Simulation summary

1. LiTcCl6 (C2/m): HSE06 (remark: doubtful) calculated band gap 0.7 eV
2. AuPd3In2 (Amm2), on the lattice of AuAg3In2: LDA calculated band gap 0.0 eV
3. Li2CdThTe4 (P2/m): PBEsol volume 28 Å³/atom
4. Nb2Ru (I4/mcm): r2SCAN lowest optical phonon at the zone centre (negative if imaginary) 63.02 cm⁻¹
5. Ti4C (I4_1/amd): PET-OMat-S (machine-learned potential) lowest optical phonon at the zone centre (negative if imaginary) 73.69 cm⁻¹
6. TiIr (P4/mmm): MS-B86bl density of states within about 0.2 eV of the Fermi level 0.853 states/eV per atom, mean Fermi velocity 4.483 10⁵ m/s
7. CsMgSb (P4/nmm): HSE12 calculated band gap 1.5 eV
8. Mg4Sn3GeAs8 (P1): PBEsol bulk modulus 52 GPa
9. K2PBr5 (C2): HSE06 calculated smallest direct gap 2.931 eV
10. Mg2TiGeO6 (R3): PET-OMAD-S (machine-learned potential) volume 10 Å³/atom
11. PdNi2Al (P4/mmm), 2.5 GPa: HSE06 volume 13 Å³/atom
12. AgZnSH (R-3m): MS0 energy of formation -0.1 eV/atom